- Ni2AuGa [Fm-3m]: GAM formation energy -0.28 eV/atom
- Cs2Nb2TeSSe4 [P1]: rev-vdW-DF2 formation energy -0.92 eV/atom
- V6CN2 [P312]: BEEF-vdW formation energy -0.78 eV/atom
- HfTa3Pd2Sb6 [Fmm2]: PET-MAD-S 1.6 (machine-learned potential) formation energy -0.24 eV/atom
- Ba2AuAs [R3m]: MS2 (remark: doubtful: it includes the strain energy of another functional's geometry) formation energy -0.85 eV/atom
- Ti2WNbC4 [P4mm]: PBEsol formation energy -0.63 eV/atom
- Pd3GeSi2 [P4/mmm]: r²SCAN formation energy -0.22 eV/atom
- β-lead monoxide: LDA formation energy -1.30 eV/atom [experiment: formation enthalpy -215 kJ/mol (yellow, 298.15 K)]
- Zn4SbPN6 [Cm]: MACE-MPA-0 (machine-learned potential) formation energy -0.14 eV/atom
- WMoGeSi3 [P4/mmm]: r²SCAN formation energy -0.28 eV/atom
- Ta2Pd [I4/mcm]: PET-OMat-S (machine-learned potential) formation energy -0.12 eV/atom
- palladium silicide [Fm-3m]: rev-vdW-DF2 formation energy -0.53 eV/atom [experiment: Pd2Si (P-62m): formation enthalpy -240 kJ/mol (298 K)]